DFT results

hydroxylated wz-ZnO(0001) (5.6 μ-OH nm⁻²), surface Zn atom (bonded to 3 O, and to O of the adsorbate; 1.1 Å below the adsorbate-free surface's top heavy atom; one of 2 alike) beside the adsorbed product of the step OH* + AcOH → OAc* + H2O, adsorption density 0.92 nm⁻² by r2SCAN ΔSCF on r2SCAN+rVV10 geometries (remark: the slab has an unscreened polarization field; the slab's own field lowers the top's lines by roughly 0.2 eV against the substrate's; its calibration, in a metal, may not carry over; the product may have lower forms) → core-level Zn 2p3/2 binding energy (from the vacuum level of the adsorbate-free surface, calibrated to one measured line) 1024.36 eV